- AlMo3Zr2 [R-3m, #166]: BEEF-vdW D(E) averaged from about 0.2 eV below to about 0.2 eV above EF 0.939 states/eV per atom
- CdCu2Zr [Fm-3m, #225]: WC D(E) averaged from about 0.2 eV below to about 0.2 eV above EF 0.367 states/eV per atom, Fermi velocity averaged over the Fermi surface 5.423 10⁵ m/s
- MoTi2Si2 [C2/m, #12]: PBEsol D(E) averaged from about 0.2 eV below to about 0.2 eV above EF 0.920 states/eV per atom, direction-averaged Drude plasma frequency 3.756 eV, directionally averaged resistivity–mean free path product 11.21 10⁻¹⁶ Ω m²
- SnAu2Ba2 [Immm, #71], (100) in-plane biaxial strain of -3%: r²SCAN+SOC D(E) averaged from about 0.2 eV below to about 0.2 eV above EF 0.294 states/eV per atom, energy relative to the unstrained structure 11.25 meV per atom, mean in-plane stress σ∥ (positive = tensile) -2.065 GPa